- bare (110) face of tungsten, MoCl5 adsorbed on a full inhibitor layer of butylamine (bound by BuNH2 → C4H10N* + ½ H2; 6.1 per nm²), 1.48 nm² supercell: transition-state theory on r2SCAN+rVV10 (remark: not checked against measurements; each molecule is taken to wait as the bound ion; the adsorbed precursor is ionized, so this holds only at about one per cell; with estimated vibrations) Arrhenius activation energy of molecular desorption (400 °C) 1.46 eV, log10 of the prefactor of molecular desorption in s⁻¹ (400 °C) 16.8, log10 of the rate constant of molecular desorption in s⁻¹ (250 °C) 2.7, log10 of the rate constant of molecular desorption in s⁻¹ (400 °C) 5.9, log10 of the rate constant of molecular desorption in s⁻¹ (550 °C) 7.9
- Σ55 (9-52)[11-2] symmetric tilt grain boundary in fcc Al: GGA-PBEsol (remark: not checked against measurements) work of separation 1.80 J/m²
- a-InGaZnO4 obtained at a quenching rate of 3 K ps⁻¹, O atom (bonded to 2 In and 1 Zn at 1.89 to 2.06 Å) (the lower in coupling of 2 such), undefected host, quenched structure no. 3: r2SCAN with semicore states (remark: such values missed their lab check; a learned potential made the glass) quadrupole coupling C_Q of ¹⁷O 4.52 MHz
- titanium atom replacing aluminum at the Σ3 [1-10](111) symmetric tilt grain boundary in NiAl of CsCl type, area per solute atom of 0.57 nm²: GGA-PBEsol (remark: not checked against measurements) segregation energy from a substitutional site in bulk NiAl (negative if bound) (most stable site) -0.30 eV